Simulation summary

Task: estimate the DFT (r2SCAN) result for perovskite KCuF$_{3}$ in I4/mcm.
Answer: bulk modulus B$_{0}$ 63 GPa